Computed values

[r2SCAN+rVV10] Fm-3m ZrC(100)/P6_3/mmc Hf(10-10) interface: work of separation = 3.39 J/m2, shortest distance across the interface = 2.23 angstrom, ΔΦ (film relative to the substrate) = 0.05 eV